Calculations on Re_6/ML-WSe2 (ML = monolayer) (lowest-energy 3D or upright configuration) with r2SCAN+rVV10 yield a shortest Re-Re distance within the cluster of 2.42 Å, a shortest distance to a surface Se atom of 2.49 Å, a net Bader charge on the cluster of 0.84 e, a net Hirshfeld spin moment on the cluster of 1.5 μB and an adhesion energy against the free cluster frozen in this shape (positive if bound) of 3.89 eV.
With r2SCAN+rVV10, we obtain for graphene-supported Re_4 cluster (lowest-energy 3D or upright configuration) a shortest Re-Re distance within the cluster of 2.35 Å, a shortest distance to a surface C atom of 2.22 Å, a net Bader charge on the cluster of 1.43 e, a net Hirshfeld spin moment on the cluster of 2.2 μB and an adhesion energy against the free cluster frozen in this shape (positive if bound) of 3.90 eV.